{"formula": "hexagonal WReS₄", "sg": "P6̄m2", "xc": "LDA", "net magnetization [μB/atom]": 0.05}
{"formula": "cubic Gd₃Au₆Ga₂", "sg": "Im3̄m", "xc": "PBE+U", "mean atomic volume [Å³ per atom]": 21.9}
{"formula": "monoclinic MnTa₂W₂Cr", "sg": "C2/m", "xc": "PET-OMat-S (machine-learned potential)", "ΔHf [eV atom⁻¹]": -0.05}
{"formula": "trigonal yttrium orthoscandate", "sg": "P3m1", "xc": "PBE+D3(BJ)", "theoretical band-gap energy [eV]": 3.65, "lab value": "YScO3 (amorphous): band gap = 6.0 eV (film)"}
{"formula": "InAl5N6", "sg": "P3m1", "case": "+5.4% shear strain between [1-100] and [11-20]", "xc": "PBEsol", "E_strain [meV per atom]": 10.66, "tangential stress [GPa]": 5.618}
{"formula": "monoclinic Sn₅C₃", "sg": "Pm", "case": "pressurized to 3 GPa", "xc": "PBEsol", "mean atomic volume [Å³ per atom]": 18.0}
{"formula": "TaMnNiAl", "sg": "F-43m", "xc": "PBE", "DOS within ~0.2 eV of EF [states/eV per atom]": 0.747, "Fermi-surface average of vF [10⁵ m/s]": 2.980}
{"formula": "AlGaO3", "sg": "Pnma", "xc": "r2SCAN", "mean atomic volume [Å³ per atom]": 9.3}
{"formula": "trigonal RhCo", "sg": "P3m1", "xc": "PBE", "remark": "not the ground state", "unit-cell parameter a [Å]": 2.640, "cell parameter along the c axis [Å]": 8.408, "density ρ [g/cm^3]": 10.59, "average nearest-neighbor distance [Å]": 2.525}
{"formula": "Mn6AlGaC2", "sg": "Fm-3m", "case": "-0.8% uniaxial strain along [111]", "xc": "PBE", "unit-cell parameter a [Å]": 7.615, "density ρ [g/cm^3]": 6.775, "average nearest-neighbor distance [Å]": 2.060, "shortest Al–X distance (X in the first shell) [Å]": 2.683, "maximum first-shell bond length around aluminum [Å]": 2.702, "average strain perpendicular to the loading direction [%]": 0.239}
{"formula": "orthorhombic ordered HgSe₀.₇₅Te₀.₂₅", "sg": "Pmm2", "xc": "PET-MAD-S 1.6 (machine-learned potential)", "remark": "without LO-TO splitting", "highest phonon wavenumber at q = 0 (without LO–TO splitting) [cm-1]": 165}
{"formula": "CdBi2SnS6", "case": "sheet", "xc": "HSE06", "remark": "doubtful", "EA [eV]": 5.25}